First-principles data

[TASK] oxygen vacancy (V_O) close to the interface between amorphous HfO₂ and amorphous InGa₃Zn₂O₈, d = 4.1 Å from interface 1 into a-InGa₃Zn₂O₈, first shell 1 Ga / 2 In (remark: one site in one model; shallow levels aren't counted; a nearby site is lower; a lower structure may be missing): thermodynamically stable charge state with E_F at the valence band maximum of amorphous InGa₃Zn₂O₈ = 2 e, thermodynamically stable charge state for E_F at the a-InGa₃Zn₂O₈ CBM = 0.00 e